Simulation summary

crystal; space group; system; method; sum of Al atomic spin populations [electrons]; sum of N atomic spin populations [electrons]; sum of Y atomic spin populations [electrons]
wurtzite AlN; P63mc; Y on Al's site next to a vacancy of Al, charge 0, spin 3/2, about Cs symmetry; DFT-HSE06; 0.02; 2.98; 0.00